Formula, System, Functional, Remark, Mean nearest-neighbor distance of H [Å], Shortest nearest-neighbor distance of H [Å], Longest nearest-neighbor distance of H [Å], Displacement of H from the lattice site [Å], Mean nearest-neighbor distance of the replaced atom in the undoped host [Å]
"H-substituted anatase TiO₂ (I41/amd) ([H] = 4.6×10²⁰ cm⁻³, 0.781% of O sites)", "periodic array of neutral dopants, at the undoped r2SCAN lattice, site symmetry mm2", DFT (r2SCAN), not checked against measurements, 2.041, 2.016, 2.090, 0.01, 1.951